Calculated properties

We ran DFT (r2SCAN) on Ag₂TaPO₆ (space group P-1) and found that its atomic volume is 13.6 Å³ per atom.